Calculated properties

Formula & Symmetry & Case & Method & Remark & Result \\
\hline
Sn$_{2}$Mn$_{3}$Se$_{2}$ & #166 & As$_\text{Sn}$ (12-fold site), 1 out of 8 & MACE-MPA-0 (machine-learned potential) & - & substitution energy 0.28 eV \\
TaMoN & P4/nmm & Na substituting for Mo, 1 in 8 & r2SCAN & - & substitution energy 3.95 eV \\
WMnFeAl & F-43m & neutral Al vacancy, 32-atom cell, from the pure elements & r2SCAN & - & formation energy 4.68 eV \\
B2 NiAl & Pm-3m & W substituting for Ni, 1 in 16 & PBEsol & - & substitution energy 2.54 eV \\
Zn3Al & P4/mmm & Ni substituting for Zn (next to 4 Al and 8 Zn), 1 in 24 & LDA & doubtful: it includes the strain energy of another functional's geometry & substitution energy -1.12 eV \\
Bi4Ta2O11 & P-1 & Zn substituting for Bi (site 3 of 4), 1 in 8 & r2SCAN & - & substitution energy 1.21 eV \\
In$_{5}$Ir & #140 & V$_\text{In}^{0}$ (9-fold site), periodic cell with 24 atoms & r2SCAN & - & mean outward shift of the defect site's first shell of neighbours -0.169 Å; largest shift of a host atom 1.428 Å \\
HfAg$_{2}$BaSe$_{4}$ & #23 & (001) facet, slab thickness = 8.5 Å & PBEsol & - & electron affinity 4.00 eV \\
Pt$_{3}$S$_{2}$Se$_{2}$Te$_{2}$ & #156 & P$_\text{S}$ (site 2 of 2), 1 out of 8 & HSE06+D3(BJ) & doubtful: it includes the strain energy of another functional's geometry & substitution energy -0.20 eV \\
PbMgSe$_{2}$ & #160 & - & r2SCAN+rVV10 & - & computed band gap 0.72 eV \\
Mo2CoNi & I4/mmm & neutral B interstitial, 32-atom cell & HSE06 & - & density of states within about 0.4 eV of the Fermi level 0.517 states/eV per atom; spin polarisation near the Fermi level 22.27 %; net spin moment of the cell 10.51 μB; largest spin moment on one atom 1.784 μB \\
Ga$_{3}$RhSc$_{2}$ & #194 & - & vdW-DF2 & doubtful: the average over energy may be far from the value at the Fermi level itself, and can even change the other way & density of states within about 0.4 eV of the Fermi level 0.705 states/eV per atom \\